1. AlAu6Cu2 (Fmmm): DFT-r2SCAN σ_abs/V for a small spherical nanoparticle in water at λ = 400–700 nm 27 μm²/μm³, σ_abs/V for a small spherical nanoparticle in water at λ = 700–1350 nm 1.6 μm²/μm³